r²SCAN+D3(BJ)-ATM run on Ti2ZnGa (space group P4/mmm, no. 123), neutral Zn monovacancy (V_Zn), 32 atoms/cell finished: density of states N(E) averaged over approximately EF ± 0.4 eV = 0.828 states/eV per atom
r²SCAN+D3(BJ) run on Mg3Pt7(100) (space group C2/m, no. 12), 13.9-Å-thick slab finished: WF = 4.1 eV
r2SCAN run on Cr2AlC (space group R-3m), (11-20) surface, 8.4 Å film finished: average nearest-neighbour interatomic distance = 2.113 Å, height difference between the highest and lowest nuclei in the film = 7.118 Å, separation of the closest pair of atoms = 1.928 Å
r²SCAN+rVV10 run on HfTi2SiO8 (space group Cmm2, no. 35), Fe dopant on a Ti site (Fe_Ti) (site 2 of 2), substitution level 1/4 finished: substitutional energy = 6.1 eV
r2SCAN run on Nb5Se4 (space group I4/m, no. 87), Ga dopant on a Nb site (Ga_Nb) (7-fold site), substitution level 1/15 finished: length of lattice vector a = 9.923 Å, c = 3.486 Å, average distance from the impurity site to the 7 nearest atoms = 2.798 Å, change in cell volume per atom = 0.645 %
SCAN run on GaAlS3 (space group Pnma, no. 62) finished: theoretical largest energy gap near the Fermi level = 3.189 eV, theoretical HOMO-LUMO gap = 3.189 eV
PBEsol run on Ba2LaTaO6 (space group R-3, no. 148), Lu dopant on a Ba site (Lu_Ba), substitution level 1/8 finished: substitutional energy = 1.4 eV
HSE06 run on AlBN2 (space group Pc, no. 7) finished: length of lattice vector a = 3.126 Å, b-axis length = 5.571 Å, c = 4.740 Å, crystallographic density Dx = 3.056 g/cm³, average nearest-neighbour interatomic distance = 1.562 Å, β (conventional cell) = 120.0 deg
HSEsol run on MoMn2Si (space group C2/m, no. 12) finished: average volume per atom = 11 A^3/atom
PET-OMat-S (machine-learned potential) run on Fe5Sn (space group C2/m, no. 12) (remark: without LO-TO splitting) finished: maximum zone-center phonon frequency (no LO-TO splitting) = 309 cm⁻¹
HSE06 run on Cd3HgS3Se(010) (space group Cm, no. 8), 6.3-Å-thick slab finished: theoretical energy band gap = 2.6 eV
HSE06 run on SrClBr (space group P4/nmm, no. 129), neutral Br self-interstitial (Br_i), 24 atoms/cell finished: theoretical largest energy gap near the Fermi level = 4.968 eV, theoretical HOMO-LUMO gap = 0.319 eV, net magnetic moment of the simulation cell (spin only) = 1 Bohr magnetons, largest on-site spin moment = 0.419 Bohr magnetons
HISS run on Sc2AsSb (space group P63/mmc) (remark: doubtful) finished: density of states N(E) averaged over approximately EF ± 0.4 eV = 0.100 states/eV per atom
vdW-DF3-opt2 run on Ba3SnN(11-20) (space group P6_3/mmc, no. 194), 15.1-Å-thick slab finished: density of states N(E) averaged over approximately EF ± 0.2 eV = 0.911 states/eV per atom
r²SCAN+rVV10 run on Ag4TiSiTe6 (space group Cm) (remark: doubtful: it includes the strain energy of another functional's geometry) finished: energy relative to the composition-weighted average of Ag2TiTe3 and Ag2SiTe3 in their Cmc21 forms = -2.208 meV atom⁻¹
r2SCAN run on In2Ga13Al9N15P9 (space group P31m), close pair (remark: doubtful: the cells may differ in a second way, such as a distortion that only some of them made, so their differences needn't come from the stated change) finished: binding energy Eb of the defect pair (negative for attraction) = -0.084 eV
r2SCAN run on ScW2Al4 (space group I4/mmm, no. 139), In dopant on an Al site (In_Al), substitution level 1/16 finished: density of states N(E) averaged over approximately EF ± 0.4 eV = 0.434 states/eV per atom
r2SCAN run on Sr2CoPdN (space group P4/mmm, no. 123), Hf dopant on a Sr site (Hf_Sr), substitution level 1/12 finished: density of states N(E) averaged over approximately EF ± 0.4 eV = 0.449 states/eV per atom
r²SCAN+rVV10 run on Ti3WIr2(110) (space group P4/mmm, no. 123), 8.8-Å-thick slab finished: theoretical energy band gap = 0.0 eV
PBEsol run on Y3Sb (space group P1, no. 1), neutral Y monovacancy (V_Y) (14-fold site), 32 atoms/cell finished: mean outward displacement of first-shell atoms from the defect site = 0.016 Å, greatest distance moved by any host atom = 0.261 Å
r2SCAN run on CaCo4In6(100) (space group I-42m, no. 121), 9.9-Å-thick slab finished: magnetic moment = 0.6 μB/atom
r²SCAN0 run on GaAlB2P4 (space group Cm, no. 8), neutral P on the Ga site (P_Ga), 32 atoms/cell finished: theoretical largest energy gap near the Fermi level = 1.506 eV, theoretical HOMO-LUMO gap = 1.506 eV
HSE06 run on SnGeSe4 (space group P1), Te substituting for Se (site 3 of 4), 1 in 24 (remark: doubtful: it includes the strain energy of another functional's geometry) finished: substitutional energy = 0.4 eV
rVV10 run on VCl3 (vanadium trichloride) (space group C2/m, no. 12) finished: magnetic moment = 0.5 μB/atom